DFT results

Formula & System & Theory & Remark & Result \\
\hline
aqueous cleavage of the Si-O bond of Si(OH)2-O in the ring Si(OH)2O(Si(OH)2O)2 (a cluster model of strained SiO2) by HF with H3O⁺ & reactants plus 3 explicit H2O, preformed etchant complex conc. 1 M, associative mechanism & LC-ωPBE-D3(BJ)/SMD//B3LYP-D4 & this method missed its lab check; in ωB97M-V/SMD it lies below a neighboring minimum, so is no barrier from that side & G(TS2) − G(separated reactants) for H transfer at 25 °C 37.8 kJ/mol \\
the aqueous cleavage of the B-F bond of [B(OH)F2-F]⁻ by acid hydrolysis with H3O⁺ & 3 further explicit waters, etchant at 1 mol/L, dissociative path & ωB97M-V/C-PCM//B3LYP-D4 & this method missed its lab check; no saddle was found, so a constrained structure stands in for it & Gibbs free energy of TS2 (B–O bond formation) relative to the separated reactants at 25 °C 56.5 kJ/mol \\
aqueous cleavage of the Si-Si bond of SiH(OSiH3)2-SiH3 (a cluster model of silicon's native oxide) by F⁻ & 1 M etchant, 3 more waters treated explicitly, associative channel & ωB97M-V/C-PCM//B3LYP-D4 & this method missed its lab check; no saddle was found, so a constrained structure stands in for it & free energy of the second transition state (Si–Si bond breaking) with respect to the isolated reactants at 25 °C 44.5 kJ/mol \\
aqueous SiH(GeH3)2-GeH3 + OH⁻ reaction (Si–Ge cleavage, SiGe cluster model) & 1 M etchant, 3 more waters treated explicitly, associative channel & r²SCAN-D4/SMD//B3LYP-D4 & this method missed its lab check; no saddle was found, so a constrained structure stands in for it & ΔG_TS2 relative to the free reactants (Si-Ge breaking, T = 25 °C) 50.9 kJ/mol \\